Computed values

NbW3S8 (C2/m) by r2SCAN+D3(BJ) (remark: doubtful: the cell and its end members may not have kept one structure) => alloy formation enthalpy from the P-3m1 parent compounds NbS2 and WS2 -3.521 meV/atom
NbWS4 (P2/m) by SevenNet-l3i5 (machine-learned potential) (remark: doubtful: it includes the strain energy of another functional's geometry) => alloy formation enthalpy from the P-3m1 parent compounds NbS2 and WS2 16.62 meV/atom